DFT results

ScIn<sub>2</sub>Al<sub>3</sub>Mg<sub>3</sub>O<sub>12</sub> in Cm | SevenNet-0 (machine-learned potential) | formation enthalpy -2.66 eV per atom
Cs<sub>2</sub>PtC<sub>2</sub> in P-3m1, (11-20) slab, 11.5-Å-thick slab | r2SCAN | surface formation energy 0.30 J m-2
Ta2NbC3 in C2/m, (100) surface, 6.7 Å film | PBE (remark: doubtful: it includes the strain energy of another functional's geometry) | surface formation energy 1.60 J m-2
ZrSiGe2O8 in P2/m | rigid-ion Morse (force field) | enthalpy of mixing ΔH<sub>mix</sub> from the P2/m end members ZrGe<sub>3</sub>O<sub>8</sub> and ZrSi<sub>3</sub>O<sub>8</sub> 7.072 meV per atom
rubidium tetrahydroborate, slab model of the (001) surface, ~10 Å thick, indexed on the ordered crystal's axes | r2SCAN | E<sub>vac</sub> − E<sub>VBM</sub> 6.86 eV
PdPtAs<sub>4</sub> in P2<sub>1</sub>/c | r2SCAN | density of states within about 0.4 eV of the Fermi energy 0.124 states/eV per atom | enthalpy of mixing ΔH<sub>mix</sub> from the Pa-3 end members PtAs<sub>2</sub> and PdAs<sub>2</sub> 0.928 meV per atom
Li<sub>6</sub>CoCl<sub>8</sub> in I4/mmm | HSE06 | largest single-site spin moment (m<sub>max</sub>) 2.652 Bohr magnetons
1T-TiSe2 in P-3m1, sheet, 5 layers | optB88-vdW | vacuum work function 5.65 eV
LiLa2TaO6 in P21/c, (010) surface, 11.5 Å film | HSE06@PBE | E<sub>vac</sub> − E<sub>VBM</sub> 6.70 eV
Sn2GeZnO4 in Pm, sheet, 1 layer | optB88-vdW (remark: doubtful) | m<sub>e</sub>* 3.81 m_0
2H-molybdenum(IV) sulfide in P6<sub>3</sub>/mmc | non-SCC DFTB+LJ (tight binding) | calculated widest gap in the density of states around E<sub>F</sub> 1.860 eV | calculated energy separation between the highest filled and lowest empty states 1.860 eV
Al4TeSeS2, neutral S vacancy defect (site 2 of 2) in a sheet, supercell of 32 atoms | r2SCAN (remark: doubtful) | E<sub>vac</sub> − E<sub>VBM</sub> 5.57 eV
ScInN<sub>2</sub> in P4/mmm | LDA | calculated band gap 0.61 eV
strontium digallide in P6/mmm | PBEsol | lattice constant a 4.307 Å | c-axis length 4.733 Å; vs experimental value: a = 4.344, c = 4.732 Å (AlB2 type)
Ti<sub>2</sub>N<sub>2</sub>O in Cc | PBE (remark: doubtful) | hole effective mass (harmonic mean over directions) 1.219 m_0
Bi2OSe2 in P4/nmm, (100) surface, 6.1 Å film | PBE (remark: doubtful: it includes the strain energy of another functional's geometry) | surface formation energy 0.52 J m-2
Zr<sub>2</sub>NiZnAl<sub>2</sub> in C2/m, (010) slab, 5.7-Å-thick slab | PBEsol | mean nearest-neighbor separation 2.559 Å | film thickness measured between the outermost atomic centers 4.199 Å | minimum atomic pair distance r<sub>min</sub> 2.317 Å
carborundum in Cmmm | PBE+D3(BJ) | lattice constant a 3.801 Å | b 9.662 Å | c-axis length 3.153 Å
MoReS2Te2 in Imm2, neutral Re vacancy, 24-atom cell, from the pure elements | TPSS (remark: doubtful: it includes the strain energy of another functional's geometry) | E<sub>f</sub> 2.21 eV
HfSnS<sub>4</sub> in P3m1, P substitutional on S (P<sub>S</sub>) (site 3 of 4), 1 out of 16 | LDA (remark: doubtful: it includes the strain energy of another functional's geometry) | substitution energy E<sub>sub</sub> 2.78 eV
TaMoS<sub>2</sub>Se<sub>2</sub> in P3m1, Cl substitutional on S (Cl<sub>S</sub>) (next to 3 Ta), 1 out of 8 | PBE+D3(BJ) | substitution energy E<sub>sub</sub> -0.46 eV
InGa<sub>7</sub>Sb<sub>8</sub> in Cm, short dopant–dopant distance | vdW-DF (remark: doubtful: it includes the strain energy of another functional's geometry) | energy change ΔE on forming the pair from isolated defects -0.029 eV
indium(III) fluoride in R-3c, Cd substitutional on In (Cd<sub>In</sub>), 1 out of 8 | PBE | lattice constant a 5.533 Å | c-axis length 14.69 Å | mean distance between the dopant and its 6 nearest neighbours 2.184 Å | ΔV/V (per-atom volumes) 0.045 %
Li<sub>2</sub>TaNbO<sub>6</sub> in Amm2, (010) slab, 9.8-Å-thick slab | PBEsol | E<sub>vac</sub> − E<sub>VBM</sub> 7.60 eV